First-principles data

the aqueous conversion of [Fe(NH3)2(H2O)4]²⁺ (octahedral, quintet) to [Fe(NH3)2(H2O)3]²⁺ (trigonal bipyramidal, quintet) (reaction balanced with liquid water) was studied in PBE0-D3(BJ)/SMD//B3LYP-D4 with no outer waters (remark: not checked against measurements), where its standard Gibbs energy change at 25 °C equals 4.2 kJ/mol.

Within ωB97M-V/SMD//B3LYP-D4 with 12 explicit outer waters and a learned potential's vibrations, the aqueous conversion of [ZrF(OH)2(H2O)4]⁺ (pentagonal bipyramidal, singlet) to [ZrF(OH)2(H2O)3]⁺ (octahedral, singlet) (reaction balanced with liquid water) (remark: not checked against measurements; unsure by about 10 kJ/mol) is found to have a standard Gibbs energy change at 25 °C of 6.0 kJ/mol.

Within PBE0-D3(BJ)/SMD//B3LYP-D4 with no outer waters, the aqueous conversion of [Ge(HO2)(OH)5]²⁻ (octahedral, singlet, ligand bound by 1 O, protonated at O) to [Ge(O2)(OH)4]²⁻ (trigonal bipyramidal, singlet, ligand bound by 1 O) (balanced by liquid water; ligand, in any protonation state: peroxide) (remark: not checked against measurements) is found to have a standard Gibbs energy change at 25 °C of 17.4 kJ/mol.

the aqueous conversion of [SbCl3(OH)]⁻ (seesaw, singlet) to [SbCl3(OH)(H2O)]⁻ (square pyramidal, singlet) (reaction balanced with liquid water) was studied in r2SCAN-D4/SMD//B3LYP-D4 with no outer waters (remark: not checked against measurements), where its standard Gibbs energy change at 25 °C equals 8.6 kJ/mol.

Within LC-ωPBE-D3(BJ)/SMD//B3LYP-D4 with no outer waters, the aqueous conversion of [Zr(H2NSO3)(OH)3(H2O)3] (capped octahedral, singlet, ligand bound by 1 sulfuryl O) to [Zr(H2NSO3)(OH)3(H2O)2] (octahedral, singlet, ligand bound by 1 sulfuryl O) (balanced by liquid water; ligand, in any protonation state: sulfamate) (remark: not checked against measurements) is found to have a standard Gibbs energy change at 25 °C of -21.9 kJ/mol.

the aqueous conversion of [Hg(NH3)2(H2O)3]²⁺ (trigonal bipyramidal, singlet) to [Hg(NH3)2(H2O)]²⁺ (T-shaped, singlet) (reaction balanced with liquid water) was studied in r2SCAN-D4/SMD//B3LYP-D4 with no outer waters (remark: not checked against measurements), where its standard Gibbs energy change at 25 °C equals -2.9 kJ/mol.

Within LC-ωPBE-D3(BJ)/SMD//B3LYP-D4 with no outer waters, the aqueous conversion of [Cu(C2H5O7P2)(H2O)4]⁻ (distorted square pyramidal, doublet, ligand bound by 1 phosphoryl O, protonated at alcohol O and phosphoryl O) to [Cu(C2H5O7P2)(H2O)2]⁻ (seesaw, doublet, ligand bound by 2 phosphoryl O, protonated at alcohol O and phosphoryl O) (balanced by liquid water; ligand, in any protonation state: 1-hydroxyethane-1,1-diphosphonate) (remark: not checked against measurements) is found to have a standard Gibbs energy change at 25 °C of -15.3 kJ/mol.

the aqueous conversion of [NiCl2(H2O)4]⁺ (octahedral, doublet) to [NiCl2(H2O)3]⁺ (square pyramidal, quartet) (reaction balanced with liquid water) was studied in r2SCAN-D4/SMD//B3LYP-D4 with no outer waters (remark: not checked against measurements; spin-contaminated), where its standard Gibbs energy change at 25 °C equals 46.2 kJ/mol.

the aqueous conversion of [Zn(SO3)(H2O)5] (octahedral, singlet, ligand bound by 1 O) to [Zn(SO3)(H2O)4] (octahedral, singlet, ligand bound by 2 O) (balanced by liquid water; ligand, in any protonation state: sulfite) was studied in ωB97M-V/SMD//B3LYP-D4 with 12 explicit outer waters and a learned potential's vibrations (remark: not checked against measurements; unsure by about 10 kJ/mol), where its standard Gibbs energy change at 25 °C equals 14.0 kJ/mol.

Within r2SCAN-D4/SMD//B3LYP-D4 with no outer waters, the aqueous conversion of [Ru(C2H6NO)(H2O)4]²⁺ (octahedral, doublet, ligand bound by 1 alcohol O and 1 amine N) to [Ru(C2H7NO)(OH)(H2O)4]²⁺ (octahedral, doublet, ligand bound by 1 amine N, protonated at alcohol O) (balanced by liquid water; ligand, in any protonation state: ethanolamine) (remark: not checked against measurements) is found to have a standard Gibbs energy change at 25 °C of 25.9 kJ/mol.

Within r2SCAN-D4/SMD//B3LYP-D4 with no outer waters, the aqueous conversion of [Zn(HO2)(OH)(H2O)3] (distorted trigonal bipyramidal, singlet, ligand bound by 1 O, protonated at O) to [Zn(HO2)(OH)(H2O)2] (tetrahedral, singlet, ligand bound by 1 O, protonated at O) (balanced by liquid water; ligand, in any protonation state: peroxide) (remark: not checked against measurements) is found to have a standard Gibbs energy change at 25 °C of -1.5 kJ/mol.

Within ωB97M-V/SMD//B3LYP-D4 with no outer waters, the aqueous conversion of C10H17N2O8⁺ (singlet, protonated at amine N ×2 and carboxyl O ×3) to C10H17N2O8⁺ (singlet, protonated at amine N and carboxyl O ×4) (ligand, in any protonation state: ethylenediaminetetraacetate) (remark: not checked against measurements) is found to have a standard Gibbs energy change at 25 °C of -3.6 kJ/mol.

Within LC-ωPBE-D3(BJ)/SMD//B3LYP-D4 with no outer waters, the aqueous conversion of [Ce(O2)(H2O)6]²⁺ (distorted dodecahedral, singlet, ligand bound by 2 O) to [Ce(O2)(H2O)5]²⁺ (pentagonal bipyramidal, singlet, ligand bound by 2 O) (balanced by liquid water; ligand, in any protonation state: peroxide) (remark: not checked against measurements; a structure keeps a stray imaginary mode) is found to have a standard Gibbs energy change at 25 °C of 6.8 kJ/mol.

the aqueous conversion of [Ni(C4H13N3)(H2O)3]²⁺ (octahedral, triplet, ligand bound by 3 amine N) to [Ni(C4H13N3)(H2O)]²⁺ (square planar, singlet, ligand bound by 3 amine N) (balanced by liquid water; ligand, in any protonation state: diethylenetriamine) was studied in ωB97M-V/SMD//B3LYP-D4 with no outer waters (remark: not checked against measurements), where its standard Gibbs energy change at 25 °C equals 54.3 kJ/mol.

Within r2SCAN-D4/SMD//B3LYP-D4 with no outer waters, the aqueous conversion of [GaF4(H2O)2]⁻ (octahedral, singlet) to [GaF4]⁻ (tetrahedral, singlet) (reaction balanced with liquid water) (remark: not checked against measurements) is found to have a standard Gibbs energy change at 25 °C of -10.1 kJ/mol.

Within ωB97M-V/SMD//B3LYP-D4 with 12 explicit outer waters and a learned potential's vibrations, the aqueous conversion of [Ti(C5H7O2)(OH)(H2O)3]²⁺ (octahedral, singlet, ligand bound by 2 carbonyl O) to [TiO(C5H8O2)(H2O)3]²⁺ (octahedral, singlet, ligand bound by 2 carbonyl O, protonated at C) (balanced by liquid water; ligand, in any protonation state: acetylacetonate) (remark: not checked against measurements; unsure by about 10 kJ/mol) is found to have a standard Gibbs energy change at 25 °C of 25.0 kJ/mol.